| Formula | Case | Method | Remark | log10 of the ratio of the uptake rate on Ru(0001) to that on SiO₂ at 250 °C | log10 of the ratio of the uptake rate on Ru(0001) to that on SiO₂ at 350 °C |
|---|---|---|---|---|---|
| bare Ru(0001) versus amorphous SiO2 with 4.1 OH per nm² | initial uptake of (2,4-dimethylpentadienyl)(ethylcyclopentadienyl)ruthenium with no inhibitor, precursor at 10 Pa | transition-state theory on rev-vdW-DF2//r2SCAN+rVV10 (no better than guessing on published processes) | this method missed its lab check on sticking probabilities; first steps on ideal surfaces, not a film's selectivity; one patch of a glass that a learned potential made; the slab has a lower form; this approach missed its lab check on selectivity; uptake on Ru(0001) may be too high; uptake on SiO2 is rough | 8.1 | 6.6 |